{"compound": "Y2CF2", "system": "(11-20)-oriented slab, about 7 Å thick (on the ordered crystal's own axes), with Bi for the outermost Y", "method": "HSE06", "conduction band minimum below the vacuum level [eV]": 2.58}
{"compound": "IrPd2Sn4", "system": "(10-11)-oriented slab, about 11 Å thick (on the ordered crystal's own axes), with Ga for the outermost Sn", "method": "r2SCAN", "electron work function [eV]": 4.40}
{"compound": "Ag3Cu", "space_group": "P4/mmm", "system": "(1 1 0) surface, 4.0 Å film", "method": "HSE06", "remark": "doubtful", "electron work function [eV]": 4.34}
{"compound": "Cs6Na3Ir3OCl17", "space_group": "P1", "method": "HSE06", "calculated largest energy gap near the Fermi level [eV]": 2.179, "calculated electronic gap between occupied and empty levels [eV]": 2.179, "largest on-site spin moment [Bohr magnetons]": 0.549}